DFT results

Cs3LuF3Br3 (space group #160) (at 1 GPa) was studied in PBEsol, where its electron effective mass equals 0.41 m0.
Within PBEsol, BaCaHf2O6 (space group Amm2) is found to have an electron effective mass of 0.62 m0.
YScGaN3 (space group P3m1) was studied in GLLB-SC, where its electron effective mass equals 0.44 m0.
Within optB88-vdW, Cs2NaInCl6 (cesium sodium indium chloride) (space group #225) (+1.6% biaxial strain in the (001) plane) is found to have an electron effective mass of 0.45 m0.